Simulation summary

r²SCAN predicts that tetragonal Hf4CO3 (#123) (using the Hf4CN3 cell parameters) has an average nearest-neighbour interatomic distance of 2.254 Å and a mean O-site bond distance (CN = 6) of 2.281 Å.
r²SCAN gives C40 vanadium disilicide (#180) (+2.4% axial strain along [11-20] at fixed cross-section) an average nearest-neighbour interatomic distance of 2.478 Å, a minimum distance from Si to its nearest neighbors of 2.465 Å and a maximum first-shell Si–neighbour separation r_max of 2.703 Å.
GGA-PBEsol gives rhombohedral Sn2LiNaBr6 (#146) (using the NaLiSn2Cl6 cell parameters) an average nearest-neighbour interatomic distance of 2.656 Å and a mean Br-site bond distance (CN = 4) of 2.790 Å.
r²SCAN predicts that orthorhombic ZnNiRuY2 (#44) (under biaxial strain of +2% in the (001) plane, other dimensions fixed) has an average nearest-neighbour interatomic distance of 2.650 Å, a minimum distance from Zn to its nearest neighbors of 2.586 Å and a maximum first-shell Zn–neighbour separation r_max of 2.663 Å.
r²SCAN gives tetragonal AuTiSi2 (#123) (using the TiAuAl2 cell parameters) an average nearest-neighbour interatomic distance of 2.787 Å and a mean Si-site bond distance (CN = 12) of 2.813 Å.
r²SCAN predicts that rhombohedral Zr2CO (#160) (using the Ti2CO cell parameters) has an average nearest-neighbour interatomic distance of 2.128 Å and a mean Zr-site bond distance (CN = 6) of 2.161 Å.
r²SCAN predicts that orthorhombic Ta2SiC (#44) (using the W2SiC cell parameters) has an average nearest-neighbour interatomic distance of 2.298 Å and a mean Ta-site bond distance (CN = 2) of 2.239 Å.
r²SCAN predicts that AlBP2 (P3m1) (on the lattice of GaBP2) has an average nearest-neighbour interatomic distance of 2.099 Å and a mean Al-site bond distance (CN = 4) of 2.273 Å.
r²SCAN predicts that tetragonal B3As2Sb (#119) (under +6.75% shear between [001] and [110]) has an average nearest-neighbour interatomic distance of 2.091 Å, a minimum distance from B to its nearest neighbors of 2.068 Å and a maximum first-shell B–neighbour separation r_max of 2.255 Å.
r²SCAN predicts that rhombohedral GaAlPdBa (#160) (using the BaPdZnGa cell parameters) has an average nearest-neighbour interatomic distance of 2.743 Å and a mean Al-site bond distance (CN = 6) of 2.684 Å.
r²SCAN gives hexagonal AuCaSi (#187) (using the SrAuSi cell parameters) an average nearest-neighbour interatomic distance of 2.778 Å and a mean Ca-site bond distance (CN = 12) of 3.389 Å.
r2SCAN+D3(BJ) predicts that 2H-niobium disulphide (under +4.5% shear between [1-100] and [0001]) has an average nearest-neighbour interatomic distance of 2.467 Å, a minimum distance from S to its nearest neighbors of 2.466 Å and a maximum first-shell S–neighbour separation r_max of 2.477 Å.
r²SCAN gives cubic Pd3Ge (#221) (using the Pd3Sn cell parameters) an average nearest-neighbour interatomic distance of 2.829 Å and a mean Ge-site bond distance (CN = 12) of 2.829 Å.
r²SCAN predicts that tetragonal Hg4MgSe5 (#119) (using the MgHg4S5 cell parameters) has an average nearest-neighbour interatomic distance of 2.532 Å and a mean Se-site bond distance (CN = 4) of 2.544 Å.
r²SCAN predicts that V2CSn (P63/mmc) (on the lattice of V2CGe) has an average nearest-neighbour interatomic distance of 2.159 Å and a mean Sn-site bond distance (CN = 6) of 2.671 Å.
r²SCAN gives tetragonal iridium dioxide (#136) (+3% axial strain along [001] at fixed cross-section) an average nearest-neighbour interatomic distance of 1.972 Å, a minimum distance from Ir to its nearest neighbors of 1.972 Å and a maximum first-shell Ir–neighbour separation r_max of 2.023 Å.